compound	symmetry	functional	result
RbLaP2S6	P21/c	r2SCAN+rVV10	average QTAIM atomic volume of Rb 27.4 Å^3; average QTAIM atomic volume of La 20.9 Å^3; average QTAIM atomic volume of P 10.6 Å^3; average QTAIM atomic volume of S 29.9 Å^3
HoAsSe	Pnma	r2SCAN	reflectivity at 450 nm 33 %; reflectivity at 550 nm 45 %; reflectivity at 633 nm 49 %; reflectivity at 650 nm 49 %